DFT results

DFT-r2SCAN predicts that K2Li14Zr3O14 in Immm has a density of 3.18 g/cm³, an energy above competing phases of -16 meV/atom and a cohesive energy of 4.94 eV/atom. DFT-PBE predicts that AgF4 in R-3, #148 has a density of 3.73 g/cm³, an energy above competing phases of 41 meV/atom, a cohesive energy of 2.21 eV/atom and a states at Fermi level of 1.07 per eV per atom. r²SCAN+D4 predicts that LiIr2O3(OH)3 in Cm, #8 has a density of 7.25 g/cm³ and an energy above competing phases of 97 meV/atom. DFT-r2SCAN gives ZrCuAl in Imma, #74 a density of 6.20 g/cm³, an energy above competing phases of 17 meV/atom, a cohesive energy of 4.85 eV/atom and a states at Fermi level of 0.51 per eV per atom.